Formula & Space group & System & Method & Result \\
\hline
Bi$_{3}$GaIn$_{2}$Se$_{6}$Te$_{3}$ & - & isolated sheet & GGA-PBEsol & mean nearest-neighbor separation 2.807 Å; vertical distance between the top and bottom atoms 6.786 Å; lattice parameter a 7.002 Å; Bi-site bond length averaged over the 6 nearest neighbours 3.012 Å \\
InGa3N4 & P3m1 & +1% biaxial strain in the (0001) plane & GGA-PBEsol & V/N 12.5 Å³ per atom \\
cubic Be$_{15}$Fe$_{8}$Tm$_{6}$ & Fm$\bar{3}$m, no. 225 & - & GGA-PBE & E$_{f}$ -0.07 eV atom⁻¹ \\
cubic CoFeNi$_{2}$ & Fm$\bar{3}$m, no. 225 & - & GGA-PBEsol & density of states N(E) averaged over approximately E$_{F}$ ± 0.2 eV 1.763 states/eV per atom; mean Fermi velocity ⟨v$_{F}$⟩ 1.907 10⁵ m/s; spin polarization near the Fermi level -81.89 %; maximum site-projected spin moment 2.703 μB \\